According to hybrid DFT (HSE06), cubic PdHf3 (Pm-3n) (remark: doubtful: it includes the strain energy of another functional's geometry) has an energy of formation of -0.28 eV/atom.